Simulation summary

GGA-PBEsol predicts that a Ge-on-Al substitution (next to 6 Al, 1 Co, 1 Cu and 4 W) in orthorhombic W4CoCuAl10 [No. 47] (5% Ge doping) has a lattice constant a of 3.744 Å, a lattice constant b of 7.499 Å, a lattice constant c of 8.177 Å, a mean distance from the doped site to its 12 nearest neighbours of 2.750 Å and a change in volume per atom of -0.048 %.